Task: estimate the r²SCAN result for the point defect Sn$_{\mathrm{In}}$ in In1 P1 (charge +1) (remark: such values missed their lab check, which had only other elements; one k-point can split like atoms by about 0.3 eV).
Answer: initial-state P 2p BE shift vs. the perfect crystal (avg. of 4 atoms, 2.5 Å from defect center) 0.61 eV and initial-state In 3d BE shift vs. the perfect crystal (avg. of 11 atoms, 4.2 Å from defect center) 0.30 eV